Computed values

With RPBE//rev-vdW-DF2, we obtain for the elementary step Si2H6* → SiH3SiH2* + H* on Si-covered Ru(10-15) with 5.9 preadsorbed Si atoms per nm² (surface cell area 1.35 nm²) a transition-state energy relative to the gas-phase reactant of -2.14 eV.
With RPBE on rescaled rev-vdW-DF2 geometries, we obtain for diffusion of subsurface B toward the Rh(100) surface (boron at 1.7 atoms/nm², resurfacing from the most favorable site at most 2.15 Å deep to the most favorable surface site) (remark: not checked against measurements) an effective barrier for the overall process, ZPE not included of 0.28 eV.
With PBEsol ΔSCF on r2SCAN+rVV10 geometries, we obtain for an N atom (bonded to 2 H and N) of intact adsorbed N2H4 on bare Ge(100) in the p(2×2) buckled-dimer reconstruction (surface coverage 0.78 nm⁻²) (remark: not checked against measurements; less sure, as electrons probably drifted into a level that the hole pulls down) a chemical shift ΔE_b of the nitrogen 1s binding energy relative to nitrogen bonded to 2 hydrogen atoms and to nitrogen in N2H4 vapour of -0.79 eV.
With rev-vdW-DF2, we obtain for a single H adatom on bare NiAl(110) (remark: not checked against measurements) an E_b of the adatom relative to the free atom (negative = bound) of -2.726 eV.
Calculations on interstitial H (H_{i}) diffusion in Ta5N6 (P63/mcm, hexagonal) (w/o tunneling, ∥ [001] (fastest axis), P_H2 = 1 bar, hypothetical dilute solid solution with no compound formed) with PBEsol + harmonic transition-state theory on rescaled r2SCAN geometries and vibrations (remark: not checked against measurements; the real crystal is probably full of vacancies, unlike this ideal one) yield a log10 permeability in atoms/(m·s) at 100 °C of -7.6, a log10 permeability in atoms/(m·s) at 400 °C of 4.4 and a log10 permeability in atoms/(m·s) at 800 °C of 9.9.
Calculations on layered hexagonal (held flat) Al0.75Sc0.25N with Zn on 8.33% of the cation sites and Ti on 8.33% of the cation sites (stress-free, one quasi-random Al28Sc12Ti4Zn4N48 cell) with r²SCAN (remark: not checked against measurements) yield an energy above the wurtzite phase of 84.7 meV per formula unit.
With PBEsol, we obtain for the band of the antisymmetric deformation of SiH3 bonded to O (mixed with the bend of OH bonded to Ga and In; the higher in wavenumber of 2 such; one mode per cell) at the reacting site after the step O-H* + SiH3(NiPr2) → O-SiH3* + HNiPr2 on amorphous InGaZnO4 with a surface OH density of 6.9 nm⁻² (cell area 1.2 nm²) (remark: not checked against measurements; one small patch, and a learned potential made the glass; the product may have lower forms; rough, from few k-points) an infrared intensity per cell, sum of the two in-plane polarizations of 470 km/mol.
With ωB97M-V/SMD//B3LYP-D4, we obtain for the second intermediate in the aqueous cleavage of the Ti-N bond of TiF3-NH2 (a cluster model of the oxidised surface of a nitride of Ti) by H3PO4 (3 further explicit waters, etchant at 1 mol/L, a path on which the metal first binds the new group; at this point: with the bond whole and a new group other than water on the metal) a Wiberg bond index of the Ti–N bond to the leaving group of 0.36, a partial charge on the central Ti from IAO population analysis of 1.62 e and an IAO-derived partial atomic charge on the N being displaced of -0.79 e.
Calculations on Sn on N's site in TaN (P-62m) with optB86b-vdW on r2SCAN geometries (remark: not checked against measurements; may not be converged with the cell's size) yield a dissolution energy of Sn with bulk Sn and N2 as reference states of 11.31 eV.
Calculations on an In atom (with a share of the trapped electrons; neighbours O at 2.10, 2.18, 2.29, 2.35 and 2.39 Å; nearest metal In at 2.79 Å; 2.73 Å from the defect) at interstitial H (charge -1; as a hydroxyl; nearest metals Ga at 2.3 Å, Ga at 2.6 Å, In at 2.6 Å, Ga at 2.7 Å and In at 2.7 Å) in amorphous indium-gallium oxide (1:1 In:Ga) with LAK on r2SCAN geometries (remark: such values missed their lab check, which had only other elements; a learned potential made the glass; metals trap two of the electrons, and in HSE06 such forms are almost never as stable as charge +1; includes a lasting rearrangement of the glass) yield a quadrupole coupling constant C_Q of ¹¹⁵In of -353 MHz and an asymmetry parameter η of the electric field gradient tensor of 0.41.
With HISS, we obtain for Sb on Si's site near the interface of Si4O5N2 on Si(001) (1.2 Å into the amorphous Si4O5N2 from interface 2, at a site bonded to 1 N + 3 O) (remark: one site in one model; one charge is only metastable; not converged with the cell's size; the same calculation in HSE06 missed its lab check) a (0/-1) charge transition level above the Si VBM of 1.51 eV.
Calculations on a Ga atom (bonded to 4 O; to 5 O without the defect; 3.44 Å from the defect) at an O vacancy holding one H (charge +1; as H on metal; the missing O was bonded to 1 Ga and 2 Zn; nearest metals Zn at 2.0 Å, Ga at 2.1 Å, Zn at 2.3 Å, Ga at 2.9 Å and Ga at 3.2 Å) in amorphous gallium-zinc oxide (1:1 Ga:Zn) with HSE06 on r2SCAN geometries (remark: such values missed their lab check; a learned potential made the glass) yield a gallium-71 quadrupolar coupling C_Q of 19.0 MHz.
Calculations on F on O's site next to Y on Hf's site in HfZrO4 (Pc) (polar orthorhombic phase, Hf and Zr in alternate (001) planes, charge +1, spin 1/2, on the O site with 2 Hf and 1 Zr at a mean 2.11 Å, about C1 symmetry, nucleus: O with 2 Zr at 2.12 to 2.17 Å, 1 O at 2.35 Å and 1 Y at 2.35 Å, with the most spin) with PBEsol on HSE06 geometries (remark: a lower, rearranged state exists) yield a ¹⁷O Fermi contact term of -27.1 MHz, a ¹⁷O anisotropic hfi parameter (A∥ − a)/2 of -69.2 MHz, a ¹⁷O quadrupole coupling constant of -6.92 MHz and an atomic spin population (Voronoi partitioning) of 0.458 electrons.
Calculations on the elementary step Al(C2H5)3* → Al(C2H5)2* + C2H5* over the Al/Ir termination of IrAl(110) after deposition of 3.9 Al atoms per nm² (surface cell area 1.02 nm²) with r2SCAN+rVV10//rev-vdW-DF2 (remark: the same calculation in rev-vdW-DF2 missed its lab check on clean surfaces' barriers; no saddle was found on the path; a reactant or product has no intact minimum) yield an energy of the highest point on the proposed path relative to the gas-phase reactant of -1.99 eV.
With PBEsol at r2SCAN's lattice, we obtain for the N_{O}–Si_{Al} pair in rhombohedral lanthanum aluminate (R-3c, rhombohedral) (charge +1, C1 symmetry, atom: the defect's N, with 1 Si, 1 Al and 3 La as neighbours) a highest single-atom vibrational wavenumber with all other atoms frozen of 647 cm⁻¹.
With r2SCAN+rVV10, we obtain for the polar Pca2₁ phase of HfO2 with 6.25 cat.% Sn ((001) film, in-plane biaxial strain 0%, a single quasi-random Hf30Sn2O64 configuration, best (lowest) unconstrained path found for reversing P in 32 f.u.) a cell volume per cation at the saddle point of 33.17 Å^3 and a calculated bandgap (at the transition state) of 4.45 eV.